Calculated properties

formula	theory	remark	hopping diffusion barrier in the second easiest direction [eV]
individual F atom on the (110) surface of Ir	GGA-PBEsol	the same calculation in r2SCAN+rVV10 missed its lab check on barriers; the saddle is unconfirmed	0.265
individual Ir atom on an uncovered InP(110) substrate	r²SCAN+rVV10	this method missed its lab check on barriers; the adatom is metastable, as it's lower once it enters or rearranges the surface; it may sink or react before it hops; it lies within the top layers, so is no ordinary adatom	0.941
single Co_ad on Co-substituted Al(111) (top-layer Co atomic fraction 0.25)	GGA-PBEsol	not checked against measurements; the search for paths was incomplete; a lower site may have been missed; the adatom is metastable, as it's lower once it enters or rearranges the surface; it may sink or react before it hops; the adatom is partly embedded, or the surface buckles under it; probably depends on the cell's size; the clean slab's structure differs between functionals; the added element's arrangement is assumed	3.030